ScNaH4 (Cmcm, no. 63) | DFT (LDA) (remark: doubtful: it relaxed to a cell whose proportions differ from the given one's by over 8%) | hole effective mass (harmonic mean over directions): 0.827 m_0
GaW2 (Fmmm, no. 69) | hybrid DFT (HSE06) (remark: doubtful: the average over energy may be far from the value at the Fermi level itself, and can even change the other way) | DOS within ~0.4 eV of EF: 0.538 states/eV per atom
Hf2Pb3O7 (I4/mmm, no. 139) | revPBE0 | lowest Γ-point phonon frequency excluding acoustic modes (imaginary reported as negative): -102.8 cm-1
GaZnMg2Ba (I4mm, no. 107) | DFT (r2SCAN) | V/N: 25.9 Å3/atom
RbCsTe (F-43m, no. 216) | evGW@r²SCAN | calculated bandgap: 3.68 eV
MgZnSn2As4 (I-4) | DFT (PBEsol) | bulk modulus K: 56 GPa
Cs2Ge2BrCl5 (Cm, no. 8) | TASK | hole effective mass (harmonic mean over directions): 1.076 m_0
AlInCu2S4 (I-42m, no. 121) | DFT (r2SCAN) | lowest Γ-point phonon frequency excluding acoustic modes (imaginary reported as negative): 73.72 cm-1 | average lattice thermal conductivity at 300 K: 7.109 W/(m·K) | lattice thermal conductivity perpendicular to the c axis at 300 K: 7.185 W/(m·K) | average lattice thermal conductivity of the isotopically pure crystal at 300 K: 7.141 W/(m·K)
Pd3In2 (I4/mmm) | DFT (r2SCAN) | theoretical density: 10.77 g/cm^3 | average nearest-neighbor distance: 2.749 Å | a-axis lattice constant: 3.322 Å | c-axis lattice parameter: 15.33 Å | average of the 8 shortest interatomic distances from the In site: 2.793 Å
Ga2AgLiTe4 (I-4, no. 82) | PET-OMAD-S (machine-learned potential) | shear modulus (VRH average): 15.29 GPa | E_VRH: 40.20 GPa | largest normal-mode wavenumber at the simulation cell's Brillouin-zone center: 332.6 cm-1 | mixing enthalpy with respect to I-42d LiGaTe2 and I-42d AgGaTe2: -0.929 meV/atom | VRH Poisson's ratio: 0.315 | longitudinal sound speed in the polycrystalline material: 3.246 km/s
CuSiO3 (Pmma, no. 51), +3% uniaxial strain along [010], other dimensions held | r²SCAN+D3(BJ) (remark: not the ground state) | total magnetic moment per atom: 0.20 μ_B/atom
Al2Ca3Te6 (R3, no. 146) | DFT (r2SCAN) | formation energy: -1.08 eV atom⁻¹
La2NCl (R-3m, no. 166), on the lattice of La2CCl | hybrid DFT (HSE06) | calculated bandgap: 0.00 eV
V3Pb (Cmcm), on the lattice of Ti3Pb | DFT (PBEsol) (remark: doubtful) | average nearest-neighbor distance: 2.510 Å
SnInAu (Pmn2_1, no. 31) | r²SCAN+SOC | DOS within ~0.4 eV of EF: 0.399 states/eV per atom
HgPdTl2Cl6 (C2/m, no. 12) | DFT (PBEsol) | formation energy: -0.78 eV atom⁻¹
NbPb2ScO6 (Amm2, no. 38) | DFT (PBEsol) | bulk modulus K: 109 GPa
CrRh4 (I4/m), +0.5% uniaxial strain along [100] | SevenNet-0 (machine-learned potential) (remark: without LO-TO splitting) | highest phonon wavenumber at q = 0 (without LO–TO splitting): 201 cm-1
CoYLa (Immm, no. 71), at 8 GPa | DFT (r2SCAN) (remark: doubtful: the average over energy may be far from the value at the Fermi level itself, and can even change the other way) | DOS within ~0.2 eV of EF: 0.815 states/eV per atom
PdNiRh4La2B2 (I4/mmm, no. 139), -1.5% uniaxial strain along [001] | hybrid DFT (HSE06) | DOS within ~0.2 eV of EF: 0.111 states/eV per atom | strain energy per atom: 2.355 meV/atom | uniaxial stress (tension positive): -3.407 GPa
LaInSe3 (Pnma), on the lattice of LaLuSe3 | DD-RSH-CAM | calculated bandgap: 1.83 eV
ZnMgSSe (Pmm2, no. 25), +2% biaxial strain in the (001) plane, other dimensions held | hybrid DFT (HSE06) | calculated minimum direct energy gap: 3.001 eV | strain energy per atom: 6.859 meV/atom | avg. in-plane stress (+ = tension): 2.447 GPa
InV2Hf3 (Cmmm, no. 65) | DFT (PBEsol) | DOS within ~0.2 eV of EF: 1.250 states/eV per atom | spin polarisation near the Fermi level: -24.35 % | shear modulus (VRH average): 34.30 GPa | E_VRH: 93.78 GPa | highest spin magnetic moment among all atomic sites: 1.260 Bohr magnetons | VRH Poisson's ratio: 0.367
Cu4ZrS4 (I-42m), +1.6% biaxial strain in the (110) plane | DFT (LDA) | strain energy per atom: 4.246 meV/atom | avg. in-plane stress (+ = tension): 2.598 GPa